Simulation summary

| crystal | symmetry | case | functional | remark | result |
|---|---|---|---|---|---|
| GaAs | - | Pt substitutional on Ga (Pt(Ga)), charge +1, spin 1, about Cs symmetry, nucleus: Pt with 4 As at 2.42 to 2.44 Å, part of the defect and with the most spin | HSE06 | transition-metal guests' couplings missed their lab check; the ground state is unsure; sensitive to the k-mesh; much of the isotropic part may be the PAW potential's error; the orbital term is left out, and may be large | isotropic ¹⁹⁵Pt hyperfine coupling a -484 MHz |
| NbN | P-6m2 | Zn dissolved, rich limits set by the pure elements or spontaneous vacancies, ignoring other compounds | optB86b-vdW on r2SCAN geometries | not checked against measurements | equilibrium activation energy of diffusion as an interstitial, from its most stable site (Nb-rich) 7.35 eV; equilibrium activation energy of diffusion as an interstitial, from its most stable site (N-rich) 10.02 eV |
| amorphous gallium zinc oxide with an atomic Ga:Zn ratio of 1:2 | - | Ga atom (bonded to 4 O; 3.49 Å from the defect) at interstitial H (charge +1; as a hydroxyl; nearest metals Ga at 2.4 Å, Zn at 2.4 Å, Zn at 2.5 Å, Zn at 2.9 Å and Zn at 3.0 Å) | LAK on r2SCAN geometries | such values missed their lab check; a learned potential made the glass; includes a lasting rearrangement of the glass | quadrupole coupling C_Q of ⁷¹Ga -22.6 MHz |
| Sn(NMe2)4 adsorbed on hydroxylated rutile SnO2(110), with 4.7 terminal OH and 4.7 bridging OH per nm² | - | coverage 0.78 per nm², reacted: SnC8H25N4 (with H from the surface, on O) | ωB97M-V//r2SCAN+rVV10 | not checked against measurements; depends on the slab's thickness; other products may be lower | reactive adsorption energy from the gas (negative if exothermic) -1.85 eV |
| cubic BAs | F-43m | Ag substitutional on B (Ag(B)) | DD-RSH-CAM | - | zero phonon line (electron capture at charge 0) 0.91 eV; relaxation energy (electron capture at charge 0) 0.10 eV; mean phonon energy (electron capture at charge 0) 69 meV; lower bound on the Huang Rhys factor (electron capture at charge 0) 1.5; classical barrier to nonradiative capture (electron capture at charge 0) 1.55 eV; emission peak if radiative (electron capture at charge 0) 0.80 eV |
| regular Ge-Ge bond with 2 added F atoms near the nitrided GeO2/Ge(001) interface | - | 1.1 Å into the Ge from interface 2 | HSE06 | one site in one model; not checked against measurements | binding energy (positive if bound) relative to 2 separate atoms of interstitial F 7.0 Å into the Ge (Fermi level at the VBM of Ge) 1.73 eV; binding energy (positive if bound) relative to 2 separate atoms of interstitial F 7.0 Å into the Ge (Fermi level at mid-gap of Ge) 1.74 eV; binding energy (positive if bound) relative to 2 separate atoms of interstitial F 7.0 Å into the Ge (Fermi level at the CBM of Ge) 1.07 eV |
| ligand-exchange reaction CpNi(allyl) + GeH4 → CpNiH + GeH3CH2CHCH2 in the gas phase | - | - | collision-limit rate theory on ωB97M-V//ωB97X-D3(BJ) | not checked against measurements; no saddle was found, and the real rate may be far lower; needs a change of spin, so may be far slower; a second search found a slower path, over a saddle | log10 of an upper bound on the rate constant in cm³ molecule⁻¹ s⁻¹ (100 °C, singlet path, high-pressure limit) -20.4; log10 of an upper bound on the rate constant in cm³ molecule⁻¹ s⁻¹ (200 °C, singlet path, high-pressure limit) -17.3; log10 of an upper bound on the rate constant in cm³ molecule⁻¹ s⁻¹ (300 °C, singlet path, high-pressure limit) -15.2; log10 of an upper bound on the rate constant in cm³ molecule⁻¹ s⁻¹ (400 °C, singlet path, high-pressure limit) -13.8 |
| amorphous InGaZnO4 (cooled at 270 K/ps) | - | In atom (neighbours O at 2.08, 2.09, 2.12, 2.20 and 2.33 Å; nearest metal Zn at 2.94 Å; 7.58 Å from the defect) at an O vacancy holding one H (charge 0; as H on metal; the missing O was bonded to 2 In and 2 Zn; nearest metals Zn at 1.7 Å, Zn at 1.8 Å, Ga at 2.7 Å, In at 2.7 Å and Ga at 3.3 Å) | r2SCAN | a learned potential made the glass; it may ionize in a larger cell; this form is never the stable one in HSE06 | net s spin on the atom (in its PAW sphere) 0.003 electrons; net p spin on the atom (in its PAW sphere) 0.001 electrons; net d spin on the atom (in its PAW sphere) 0.000 electrons |
| α-SiO2 (quartz) (10-10) with 7.6 vicinal Si–OH per nm² | - | etch step (*O)2SiF2 + HF(g) + HF(g) → (*O)SiF3 + *OH + HF(g) (HF breaking the Si-O back bond, with a second HF as the proton's relay; once the site has reacted with 1 HF), 1.31 nm² cell | transition-state theory on HSE06-D3(BJ)//r2SCAN+rVV10 | r2SCAN+rVV10 missed its lab check on barriers; a higher saddle may lie on the way | log10 of the rate constant of crossing the barrier in s⁻¹ (from the adsorbed state, 25 °C) -20.4; log10 of the rate constant of crossing the barrier in s⁻¹ (from the adsorbed state, 250 °C) -7.1; log10 of the rate constant of crossing the barrier in s⁻¹ (from the adsorbed state, 600 °C) 0.0 |
| Ru(CO)5* → Ru(CO)4* + CO* on NH-precovered Ru(0001) (7.5 NH/nm²) | - | 1.59 nm² cell | optB88-vdW//rev-vdW-DF2 | the same calculation in rev-vdW-DF2 missed its lab check on clean surfaces' barriers; the layer has a lower arrangement that the search missed; any barrier to entering the layer is left out | energy of the transition state relative to the gas-phase reactant -4.14 eV |
| decomposition of surface-bound BH3 to surface-bound BH2 and H on Mo(321) with 3.6 coadsorbed N(CH3)2 per nm² | - | 1.11 nm² cell | harmonic transition-state theory on r2SCAN+rVV10//rev-vdW-DF2 | the same calculation in rev-vdW-DF2 missed its lab check on clean surfaces' barriers; the layer rearranges into a higher form than its reference, and a lower one may exist | log10 of the backward rate constant in s⁻¹ (300 °C, per site at unit coverages) 6.9 |
| Si3N4 on polar-face GaN | - | Ga atom (bonded to 1 H at 1.81 Å and 4 N at 1.97 to 2.02 Å; bonded to the added H; 4.0 Å into the GaN from the interface at the N face (000-1) of GaN) at interstitial H (charge -1; 4.7 Å into the GaN from the interface at the N face (000-1) of GaN) in a stack | HSE06 | one small model of the interface | intrinsic-atomic-orbital (IAO) charge of Ga (ground state) 0.83 e |